First-principles data

## Sn₃Si₂Ge (space group Imm2), (001) in-plane biaxial strain of -0.5%
GFN1-xTB (tight binding) results
elastic strain energy: 0.357 meV/atom
avg. in-plane stress (+ = tension): -0.419 GPa

## BaSnF₆ (space group Fm-3m), (001) in-plane biaxial strain of +0.8%
PBEsol results
elastic strain energy: 1.069 meV/atom
avg. in-plane stress (+ = tension): 0.890 GPa

## AlB2-type MgB₂ (space group P6/mmm), uniaxial [11-20] strain of -3%
PET-OMAD-S (machine-learned potential) results
elastic strain energy: 11.38 meV/atom
σ_uniaxial (tensile > 0): -12.36 GPa

## L12 Ni₃Al, (110) in-plane biaxial strain of +3.6%
SevenNet-l3i5 (machine-learned potential) results
elastic strain energy: 28.73 meV/atom
avg. in-plane stress (+ = tension): 10.86 GPa

## ordered Cd₀.₂₅Hg₀.₅Zn₀.₂₅Te₀.₂₅S₀.₇₅ (space group Amm2), shear strain of +2.25% between the [010] and [001] directions
r2SCAN results
elastic strain energy: 1.155 meV/atom
shear stress component: 0.624 GPa

## ordered Hg₀.₇₅Zn₀.₂₅S₀.₂₅Te₀.₇₅ (space group R3m), (11-20) in-plane biaxial strain of +2.4%
Stillinger-Weber (force field) results
elastic strain energy: 7.917 meV/atom
avg. in-plane stress (+ = tension): 1.762 GPa

## Cd3ZnTe4 (space group Amm2), -3% uniaxial strain along [100]
PET-OMat-S+D3(BJ) (machine-learned potential) results
elastic strain energy: 3.686 meV/atom
σ_uniaxial (tensile > 0): -1.240 GPa

## Cu2GaBS4 (space group I-4), +4.5% uniaxial strain along [100]
PET-OMAD-S+D3(BJ) (machine-learned potential) results
elastic strain energy: 8.022 meV/atom
σ_uniaxial (tensile > 0): 3.890 GPa

## RuAsP (space group Pmn2₁), (001) in-plane biaxial strain of +1%
PET-OMat-S+D3(BJ) (machine-learned potential) results
elastic strain energy: 3.628 meV/atom
avg. in-plane stress (+ = tension): 3.695 GPa

## ordered In₀.₆Al₀.₄P₀.₈Sb₀.₂ (space group Imm2), uniaxial [100] strain of -1.6%
r2SCAN results
elastic strain energy: 2.075 meV/atom
σ_uniaxial (tensile > 0): -1.658 GPa

## fluorite-type CoSi₂, (001) in-plane biaxial strain of +1%
GFN1-xTB (tight binding) results
elastic strain energy: 1.424 meV/atom
avg. in-plane stress (+ = tension): 1.615 GPa

## Al₃BN₄ (space group P-43m), +1% biaxial strain in (110), no Poisson relaxation
PBEsol results
elastic strain energy: 3.251 meV/atom
avg. in-plane stress (+ = tension): 5.531 GPa

## HfSi₅C₆ (space group R3), (0001) in-plane biaxial strain of -1.5%
r2SCAN results
elastic strain energy: 8.211 meV/atom
avg. in-plane stress (+ = tension): -8.014 GPa

## Mg₃N₂ (space group R-3c), uniaxial [0001] strain of -0.5%
PET-MAD-S 1.6+D3(BJ) (machine-learned potential) results
elastic strain energy: 0.169 meV/atom
σ_uniaxial (tensile > 0): -0.908 GPa

## wurtzite InSb, shear strain of +3% between the [0001] and [1-100] directions
TPSS results
elastic strain energy: 1.540 meV/atom
shear stress component: 0.464 GPa

## KSrRhH6 (space group F-43m), +3% biaxial strain in the (110) plane
PET-OMAD-S (machine-learned potential) results
elastic strain energy: 4.341 meV/atom
avg. in-plane stress (+ = tension): 1.758 GPa

## Si4Ge3Sn (space group Cm), -3% biaxial strain in the (001) plane, other dimensions held
HSEsol results
elastic strain energy: 23.00 meV/atom
avg. in-plane stress (+ = tension): -5.655 GPa

## stibnite Sb2S3 (space group Pnma), +4.5% biaxial strain in the (001) plane
LDA results
elastic strain energy: 19.28 meV/atom
avg. in-plane stress (+ = tension): 2.804 GPa

## GaAl3N4 (space group P3m1), +1.5% uniaxial strain along [0001]
CHGNet 0.3.0 (machine-learned potential) results
elastic strain energy: 1.861 meV/atom
σ_uniaxial (tensile > 0): 3.784 GPa

## MgSeO₄ (space group I-4), (001) in-plane biaxial strain of +0.75%
MS0 results
elastic strain energy: -0.014 meV/atom
avg. in-plane stress (+ = tension): 0.115 GPa

## TaRu₃Ge₂ (space group P4/mmm), ε = +1.6% along [001], all other strain components zero
r2SCAN results
remark: doubtful
elastic strain energy: 4.321 meV/atom

## TaAu (space group P4/nmm), uniaxial [100] strain of -1.2%
HSE06 results
remark: doubtful
elastic strain energy: 2.063 meV/atom

## ordered PbSe₀.₅Te₀.₅ (space group P4/nmm), +2.4% biaxial strain in (001), no Poisson relaxation
r2SCAN results
remark: doubtful
elastic strain energy: 13.64 meV/atom

## wurtzite CdSe (space group P6₃mc), +2% biaxial strain in (10-10), no Poisson relaxation
PBEsol results
elastic strain energy: 7.293 meV/atom
avg. in-plane stress (+ = tension): 2.119 GPa